DFT results

Ca1 Na1 P1 (space group F$\bar{4}$3m) / SCAN (remark: doubtful) / orientationally averaged effective hole mass (harmonic average) 3.219 m_0
Al1 Cu2 Sc1 Se4 (space group I$\bar{4}$2m), under biaxial strain of +1.5% in the (001) plane, other dimensions fixed / DFT-r2SCAN / lowest optical phonon frequency at Γ (imaginary shown as negative) 58.62 cm⁻¹ / relative permittivity ε$_r$ (electronic contribution, averaged over directions) 7.486 / static refractive index n(0) averaged over directions 2.736
Al1 Cu1 Ni1 Ta1 (space group F$\bar{4}$3m), same cell size and shape as TaIrCuAl / DFT (LDA) / magnetic moment 0.0 Bohr magnetons per atom
SrMgAg5 (space group I-4m2) / DFT-HSE06 / theoretical energy band gap 0.0 eV
S1 Se1 Sr2 (space group R$\bar{3}$m) / PBEsol+D3(BJ) / cell volume per atom 27 Å3/atom
Mo1 Pt1 W2 (space group Pmmm) / r2SCAN+rVV10 / average DOS within approximately ±0.2 eV of the Fermi level 0.742 states/eV per atom / mean Fermi velocity ⟨v$_F$⟩ 4.477 10⁵ m/s
Cd1 Sc1 Y1 (space group I4mm) / DFT-HSE06 / average DOS within approximately ±0.2 eV of the Fermi level 0.932 states/eV per atom / mean Fermi velocity ⟨v$_F$⟩ 2.490 10⁵ m/s / G$_H$ 36.56 GPa / modulus of elasticity (Hill average) 90.31 GPa / elastic stiffness coefficient c$_{11}$ 91.26 GPa / elastic stiffness coefficient c$_{12}$ 31.71 GPa
Al5P2As3 (space group I-4m2), -1% biaxial strain in the (110) plane / DFT-PBEsol / static dielectric constant κ 11